Simulation summary

formula	space group	case	functional	remark	result
Sc$_3$CoCu$_2$	P4/mmm, #123	(110)-oriented surface, film 8.9 angstroms in thickness	r2SCAN+rVV10	doubtful: it includes the strain energy of another functional's geometry	surface formation energy 1.7 J/m2
Cd$_3$S$_2$Se	P6$_3$mc, #186	(10$\bar{1}$0)-oriented surface, film 3.6 angstroms in thickness	HLE16	-	calculated energy band gap 2.8 eV
Sr$_2$ZnPBi	Cmc2$_1$, #36	(100)-oriented surface, film 8.8 angstroms in thickness	r²SCAN	-	mean nearest-neighbour distance 2.678 angstrom; distance between the top and bottom atomic planes of the slab 6.877 angstrom; minimum interatomic distance 2.301 angstrom
Sn$_3$Ge$_5$Se$_2$Te$_6$	Cm, #8	Sb$_{\mathrm{Te}}$ defect (site 1 of 6), site fraction 1/18	r²SCAN	-	lattice parameter a 7.939 angstrom; unit-cell parameter b 4.202 angstrom; c lattice constant 27.67 angstrom; mean distance between the dopant and its 6 nearest neighbours 3.082 angstrom; atomic volume change ΔΩ/Ω$_0$ -0.221 %
SrAg$_7$Zn$_5$	C2, #5	Ag$_{\mathrm{i}}^{0}$ defect, supercell size: 26 atoms	r²SCAN	-	maximum atomic displacement in the host lattice 1.436 angstrom
Y$_4$Ag$_3$Zn	P4/mmm, #123	(110)-oriented surface, film 5.0 angstroms in thickness	PET-OMat-S (machine-learned potential)	-	surface formation energy 0.9 J/m2
SnGe5	Cmc21	(100) surface, 12.3 Å film, hydrogen-capped	HISS	-	calculated lowest direct bandgap 1.772 eV
MgZn$_3$Se$_3$Te	R3m, #160	(11$\bar{2}$0)-oriented surface, film 6.2 angstroms in thickness	HSE06	-	calculated lowest direct bandgap 2.916 eV
Ga2Al2AsSb3	C2	neutral Ga interstitial, 32-atom cell	r²SCAN	-	calculated maximum gap around the Fermi energy 0.738 eV; calculated HOMO-LUMO gap 0.000 eV
Be2Si2As3P	Pm	-	HSE06	-	mixing energy relative to BeSiP$_2$ and BeSiAs$_2$ in the Pmn21 structure 2.456 meV/atom
Mg$_4$Mo$_3$WN$_8$	Imm2, #44	-	r²SCAN	-	effective mass of electrons 0.61 m_e
BaAg$_4$Sb$_2$	P4$_2$/mnm, #136	-	r2SCAN+SOC	-	average volume per atom 24 Å³ per atom